Simulation summary

compound & space group & system & functional & specific surface energy [J/m2] \\
\hline
trigonal Mg₂Ga₂Te₂S₃(0001) surface & No. 164 & - & r²SCAN+rVV10 & 0.13 \\
monoclinic PdRh₂Nb₄Se₁₂(403̄) surface & No. 12 & - & r²SCAN+rVV10 & 0.28 \\
ScMnSi & P-62m & (10-10) surface & r2SCAN meta-GGA & 1.83 \\
monoclinic Sc₁₆Co₂₄Ir₇As(100) surface & No. 12 & - & r2SCAN meta-GGA & 2.04 \\